Simulation summary

| compound | space group | functional | mean distance from the Mg site to its 6 nearest neighbours [Å] |
|---|---|---|---|
| beta-Mg2P2O7 | C2/m | HSE06 | 2.120 |
| BaSrMgTeO6 | Cm | PBEsol | 2.080 |
| Cu2MgSiO4 | C2/m | r2SCAN | 2.029 |
| MgGeP2O8 | C2/m | HSE06 | 2.150 |